Calculations on a shorted capacitor of tetragonal (P4mm) BaTiO3 (001) between Rh(001) electrodes (16 cation planes thick, ending in TiO2 below and BaO above, fcc Rh strained to fit the film, abrupt single-domain model, polarized toward the top interface) with RPBE on r²SCAN+rVV10 geometries (remark: the same calculation in HSE06 missed its lab check) yield a Φ$_n$ (P pointing away from the interface) of 0.35 eV, an electron barrier height for polarization directed toward the interface of 0.66 eV, a hole barrier Φ$_h$ at the interface with negative bound polarization charge of 1.56 eV and a hole barrier height for polarization directed toward the interface of 1.25 eV.

With HSE06 hybrid DFT, we obtain for V_O–2H complex near the interface of a-Al$_2$O$_3$ on a-InGa$_3$Zn$_2$O$_8$ (0.7 Å into the amorphous Al2O3 from interface 1) (remark: one site in one model; includes a wider rearrangement of the stack; not checked against measurements) an energy required to remove 2 H as free atoms, with the charge staying at +1 of 3.88 eV and an energy required to remove 2 H as free atoms, with the charge staying at 0 of 5.72 eV.

With optB88-vdW//rev-vdW-DF2, we obtain for niobium pentaiodide (space group P$\bar{1}$) (remark: not checked against measurements; has imaginary modes) an E$_{form}$ (from solid Nb and I₂ gas) of -0.8 eV atom⁻¹.

With CCSD(T)//ωB97X-D3(BJ), we obtain for Cl atom loss from gaseous YCl$_2$I to form YClI (remark: not checked against measurements) a bond dissociation energy at 0 K of 5.32 eV.

Calculations on SiH$_4$* → SiH$_3$* + H* on Mo(110) precovered with 4.5 N(CH$_3$)$_2$/nm² (1.12 nm² cell) with r²SCAN+rVV10//rev-vdW-DF2 (remark: not checked against measurements; the layer rearranges into a higher form than its reference, and a lower one may exist; an adsorbed state may be short-lived; it may split as it lands) yield a reaction energy for separately adsorbed reactants and products of -1.30 eV.

Calculations on a single interstitial Cu atom in a-Ta$_4$N$_5$ (relaxed from the largest voids, mean over sites) with r2SCAN meta-GGA (remark: this method missed its lab check; a learned potential made the glass; the glass settled further at some sites; single hops understate the barrier to diffusion) yield a lowest single-hop migration barrier of 1.19 eV and a saddle-point solution energy of the lowest-barrier hop vs. bulk Cu of 2.18 eV.

Calculations on splitting of cyclo[CH(SiI$_2$)CHCHCHCH]* into cyclopentadienyl* and SiI$_2$* on C54-type TiSi$_2$(111) with Si termination with RPBE//rev-vdW-DF2 yield an activation barrier relative to the adsorbed reactant of 0.53 eV.

Calculations on an N atom (in C8H19HfN2; bonded to 2 C and Hf; accepting an H bond from O) of the adsorbed product of the step O-Hf(NEt2)3* → O-Hf(NEt2)(NEtCHMe)* + HNEt2 (earlier: Hf(NEt2)4 binds at O-H and loses NEt2 as HNEt2) on (101)-oriented α-cristobalite SiO$_2$ with a single-silanol surface concentration of 4.9 × 10¹⁴ cm⁻² (coverage 0.61 per nm²) with r²SCAN+rVV10 (remark: the product may have lower forms) yield a r(N-C) of 1.48 Å, a r(N-Hf) of 2.12 Å, a H···A contact length of the accepted hydrogen bond (D = O) of 1.57 Å and a height z (z = 0 at the top heavy atom of the adsorbate-free surface) of 1.7 Å.

Calculations on substitutional Bi on the Al site in alpha-alumina with r²SCAN with HSE06 band edges (remark: spin-orbit coupling matters here, and is left out; the host's gap may be too narrow) yield an ε(-/2-) − E$_v$ of 7.50 eV and an E$_c$ − ε(-/2-) of 0.61 eV.

With DFT-LDA, we obtain for Pca2_1 ZrO$_2$:V with 12.5% V and 3.12% charge-compensating vacancies, both on the cation sublattice (stress-free, one quasi-random Zr27V4O64 cell, single domain, axis 1 the long one and 3 along the polarization as counted from fluorite) (remark: not checked against measurements) an effective piezoelectric coefficient d33,f of a clamped film along c of -5.34 pm/V.

Calculations on substitutional Sb on the N site in wurtzite gallium nitride (charge +2, spin 1, about C1 symmetry, nucleus: N with 4 Ga at 1.91 to 1.98 Å, 3.16 Å from the atom with the most spin) with HSE06 hybrid DFT (remark: the ground state is unsure) yield a smallest-magnitude principal value of the ¹⁴N hyperfine tensor of 3.65 MHz, an intermediate-magnitude principal value of the ¹⁴N hyperfine tensor of 3.67 MHz, an A(¹⁴N) principal value (largest in magnitude) of 12.0 MHz and a part of the ¹⁴N hyperfine constant a$_{iso}$ due to core-electron spin polarization of -2.70 MHz.

Calculations on a free-standing (001) slab of tetragonal (P42/nmc) ZrO$_2$ with 6 cation layers (indexed on a 3.6 × 3.6 × 5.2 Å cell, at +1.5% biaxial strain, bare) with r²SCAN+rVV10 (remark: this method missed its lab check; it may have no barrier to the lower form; only metastable) yield a bulk-referenced out-of-plane strain between cation planes 1 and 2 (labeled from the surface, two-face average) of 5.2 %, a bulk-referenced out-of-plane strain between cation planes 2 and 3 (labeled from the surface, two-face average) of 0.5 % and a bulk-referenced out-of-plane strain between cation planes 3 and 4 (labeled from the surface, two-face average) of 0.7 %.

Calculations on the reaction Si-O + NH3 → Si-NH2 + H-O of one molecule with one Si-O bond in a-SiO_x with x = 1.75 (simulation cell: Si$_{40}$O$_{70}$) (at one 1.63 Å bond picked for a low product, with the attacked Si bonded to 4 O, and the leaving O to 2 Si at an angle of 139° to the bond) with r²SCAN on r²SCAN+rVV10 geometries (remark: the same calculation in r2SCAN+rVV10 missed its lab check on reaction energies; the glass is a bond-switching model) yield an energy change on reaction, starting from the free gas and the gas-free glass (negative when favoured) of 0.00 eV.

Calculations on gaseous C2H2 (name: acetylene) with CCSD(T)//ωB97X-D3(BJ) yield a vertical ionisation energy (VIE) of 11.52 eV and an IE_ad of 11.34 eV.

Calculations on a neutral B atom interacting with a neutral Lu atom in vacuum (lowest electronic state found, classical scattering by the repulsive part of the potential, by centre-of-mass energy) with scalar-relativistic r²SCAN (remark: not checked against measurements) yield a momentum-transfer cross section at 100 eV of 2.46 Å², a momentum-transfer cross section at 300 eV of 1.44 Å², a momentum-transfer cross section at 1000 eV of 0.691 Å² and a momentum-transfer cross section at 3000 eV of 0.315 Å².

With r²SCAN+rVV10, we obtain for XeF$_2$/fluorinated β-Ga$_2$O$_3$(010) (F_t 2.9 nm⁻², F_br 8.7 nm⁻²) (coverage 0.73 per nm², intact) (remark: the surface is metastable, as it has a lower form) a shortest F-Ga bond length between adsorbate and surface of 1.91 Å and a maximum adsorption-induced Xe–F bond length change of 0.154 Å.

Calculations on O at the Cu/β-Si$_3$N$_4$ coincidence phase boundary, (111) plane of Cu against (0001) plane of β-Si$_3$N$_4$ (one solute atom per 0.50 nm², matched at 9:1 surface cells, rotated by 0°, Si3N4 strained by -0.3% and -0.3%) with r2SCAN meta-GGA (remark: not checked against measurements; an idealized interface, with no sites tried inside the Si3N4; the conductor would break within itself first; the fracture surfaces are metastable) yield a free surface segregation energy, bulk Cu interstitial site → Cu fracture surface (negative when surface-bound) of -2.56 eV.

Calculations on N substituting for Se in free-standing monolayer GaSe with r²SCAN+rVV10 + spin-orbit coupling (remark: such values missed their lab check) yield an ε(+/0) − E$_v$ of -0.19 eV, an E$_c$ − ε(+/0) of 2.75 eV, a vacuum-aligned ε(+1/0) of -6.24 eV, an ε(0/-) − E$_v$ of 1.00 eV, an E$_c$ − ε(0/-) of 1.57 eV and a vacuum-aligned ε(0/-1) of -5.06 eV.

Calculations on Ni(CO)$_4$_ad on the NiAl(110) facet terminated by both Al and Ni and already bearing CH$_3$ at a surface density of 5.3 nm⁻² (0.94 nm² cell) with r²SCAN+rVV10//rev-vdW-DF2 (remark: the same calculation in rev-vdW-DF2 missed its lab check on clean surfaces; the layer rearranges into a lower form than its reference; it binds differently on the clean surface) yield a shift in adsorption energy vs. the clean surface (positive if weaker) of 0.28 eV.

With r²SCAN+rVV10 + spin-orbit coupling, we obtain for In adatom on freestanding monolayer 1T-SnS$_2$ (remark: such values missed their lab check) an ε(2+/+) − E$_v$ of -0.63 eV, an E$_c$ − ε(2+/+) of 2.59 eV and a vacuum-aligned ε(+2/+1) of -7.74 eV.

With r2SCAN meta-GGA, we obtain for the 12 O atoms (those within 4 Å of the defect) at an O vacancy (charge +2; the missing O was bonded to 1 In, 1 Ga and 2 Zn; nearest metals Zn at 1.7 Å, Zn at 2.1 Å, Ga at 2.3 Å, In at 2.7 Å and Zn at 3.1 Å) in amorphous indium gallium zinc oxide with an atomic ratio of In:Ga:Zn = 1:1:4 (remark: not checked against measurements; a learned potential made the glass; without the cell's charged background, about 0.2 eV higher per unit of positive charge) an average defect-induced change in the initial-state O 1s binding energy of the same atoms of 0.30 eV.

Calculations on a slab model of the monoclinic Hf$_{0.5}$Zr$_{0.5}$O$_2$ ($\bar{1}$11) surface (P21/c, free-standing, 6 cation layers) (Hf and Zr in alternate planes, bare, doped with 1 Si for Hf per 44 Å² cell, dopants in the middle layers) with r²SCAN on r²SCAN+rVV10 geometries (remark: not checked against measurements) yield a silicon doping energy ΔE for film + SiO2 (α-cristobalite) → doped film + HfO$_2$ (monoclinic) of 2.152 eV per Si and a magnitude of the dopant-induced change in the vacuum potential step across the slab of 0.44 eV.

Calculations on a capacitor at V = 0 (film: wurtzite AlN (0001), both electrodes: TiN (111) with Ti termination) (6 cation planes thick, rock-salt TiN strained to fit the film, abrupt single-domain model) with PBEsol on r²SCAN+rVV10 geometries (remark: not checked against measurements; the film is so thin that its interfaces distort its middle; sensitive to spin) yield an out-of-plane electric field E$_z$ inside the film (negative if antiparallel to P) of 1.8 MV/cm.

With harmonic transition-state theory on optB88-vdW//rev-vdW-DF2, we obtain for the reaction Ta(CO)3* → Ta(CO)2* + CO* on Al-terminated Al3Ta(110) (remark: the same calculation in rev-vdW-DF2 missed its lab check on barriers) a log10(k$_1$/s⁻¹), forward step, T = 200 °C of -3.2, a log10(k$_1$/s⁻¹), forward step, T = 300 °C of -0.4, a log10(k$_1$/s⁻¹), forward step, T = 400 °C of 1.5 and a log10 of the reverse rate coefficient in s⁻¹ per surface site at 300 °C, for unit coverages of the reacting species of 6.9.